- hexagonal Fe6AlGe [#187], neutral Ge on the Fe site (site 2 of 2), 24-atom simulation cell, with respect to the elemental phases: HSE06 (remark: doubtful: it includes the strain energy of another functional's geometry) formation energy 0.52 eV
- Y2Ir5P2 [P4/mmm], neutral P interstitial, 36-atom cell, from the pure elements: HSE06 (remark: doubtful: it includes the strain energy of another functional's geometry) formation energy 3.23 eV
- Zr4GeSi [P4/mcc], neutral Ge-on-Si antisite, 24-atom cell, from the pure elements: PET-OMat-S (machine-learned potential) formation energy 0.18 eV
- tetragonal ScZrTaO6 [#102], neutral Sc on the Zr site, 36-atom simulation cell, with respect to the elemental phases: PBEsol formation energy 2.20 eV
- monoclinic La2Pd4P3 [#5], neutral Pd vacancy (4-fold site), 36-atom simulation cell, with respect to the elemental phases: PBEsol formation energy 1.77 eV
- tetragonal InSb2O4Br [#123], neutral Br vacancy, 32-atom simulation cell, with respect to the elemental phases: TM (remark: doubtful: it includes the strain energy of another functional's geometry) formation energy 2.81 eV
- orthorhombic V13Cr3 [#38], neutral vanadium vacancy (site 5 of 7), Cr-rich case, periodic cell with 32 atoms: LDA (remark: doubtful: it includes the strain energy of another functional's geometry) formation energy 3.47 eV
- trigonal Mg3Y3PdAuCu [#143], neutral Y on the Mg site, 27-atom simulation cell, with respect to the elemental phases: HSE06 (remark: doubtful: it includes the strain energy of another functional's geometry) formation energy 0.63 eV
- tetragonal Ti5GaSi2 [#140], neutral Ga vacancy, 32-atom simulation cell, with respect to the elemental phases: PBEsol formation energy 3.77 eV
- tetragonal Ba2SrMg [#99], neutral Ba vacancy (12-fold site), 32-atom simulation cell, with respect to the elemental phases: mBEEF formation energy 0.80 eV
- Pb2CdSSe2 [Imm2], neutral Pb vacancy (site 1 of 2), 30-atom cell, from the pure elements: LDA (remark: doubtful: it includes the strain energy of another functional's geometry) formation energy 2.03 eV
- orthorhombic LuTaN2O [#26], neutral N vacancy (site 1 of 3), 40-atom simulation cell, with respect to the elemental phases: r2SCAN formation energy 3.74 eV
- tetragonal MoPd6Al [#123], neutral Pd vacancy (next to 4 Al and 8 Pd), 32-atom simulation cell, with respect to the elemental phases: PET-OMat-S (machine-learned potential) formation energy 1.68 eV
- monoclinic Zr5NbC6 [#12], neutral B interstitial, 36-atom simulation cell, with respect to the elemental phases: HSE06 (remark: doubtful: it includes the strain energy of another functional's geometry) formation energy 2.20 eV
- tetragonal ZrPtIn5 [#123], neutral In vacancy (11-fold site), 28-atom simulation cell, with respect to the elemental phases: PBEsol formation energy 0.40 eV
- rhombohedral Sc3Pd4Ag [#166], neutral Sc vacancy (14-fold site), 32-atom simulation cell, with respect to the elemental phases: PBEsol (remark: doubtful) formation energy 2.74 eV
- monoclinic ZrVO4 [#12], neutral Ar interstitial, 36-atom simulation cell, with respect to the elemental phases: HSE06 formation energy 1.46 eV
- Ag2SnSe3 [Fdd2], neutral Ag vacancy (site 3 of 3), 24-atom cell, from the pure elements: PBEsol formation energy 0.54 eV
- trigonal In2GaAl3As6 [#156], neutral Al vacancy (site 1 of 3), 36-atom simulation cell, with respect to the elemental phases: HSE06 (remark: doubtful: it includes the strain energy of another functional's geometry) formation energy 3.77 eV
- In4AlP4Sb [Cm], neutral Al interstitial, 30-atom cell, from the pure elements: SCAN+rVV10 (remark: doubtful: it includes the strain energy of another functional's geometry) formation energy 2.34 eV
- orthorhombic In7P3As3Sb [#44], neutral In vacancy (site 5 of 7), 28-atom simulation cell, with respect to the elemental phases: PET-OMAD-S (machine-learned potential) formation energy 3.68 eV
- rhombohedral Mg2Zn5STe6 [#160], neutral Te vacancy (site 6 of 6), 42-atom simulation cell, with respect to the elemental phases: LDA (remark: doubtful: it includes the strain energy of another functional's geometry) formation energy 3.25 eV
- rhombohedral LaY2Fe9 [#166], neutral Fe on the Y site, 36-atom simulation cell, with respect to the elemental phases: PET-OMat-S (machine-learned potential) formation energy 0.98 eV
- La6SiP2Se3 [C2/m], neutral Si-on-Se antisite (site 1 of 2), 36-atom cell, from the pure elements: r2SCAN formation energy 3.32 eV